| Crystal | Theory | Remark | lg(k<sub>fwd</sub>/s⁻¹) at 200 °C | lg(k<sub>fwd</sub>/s⁻¹) at 300 °C | lg(k<sub>fwd</sub>/s⁻¹) at 400 °C | log₁₀(k_−1/s⁻¹), reverse step, per site with θ = 1 for each reacting adsorbate, T = 300 °C |
|---|---|---|---|---|---|---|
| SiHF<sub>2</sub>* → SiF<sub>2</sub>* + H* step on ruthenium/silicon-terminated CsCl-type RuSi(110) | harmonic transition-state theory on r2SCAN+rVV10//rev-vdW-DF2 | the same calculation in rev-vdW-DF2 missed its lab check on barriers | 7.9 | 8.9 | 9.7 | 10.3 |